DFT results

| Crystal | Space group | System | Method | Remark | E_f [eV] |
|---|---|---|---|---|---|
| La2O3 | P6/mmm | neutral O vacancy, 30-atom cell, O-rich | WC | doubtful: it includes the strain energy of another functional's geometry | 6.07 |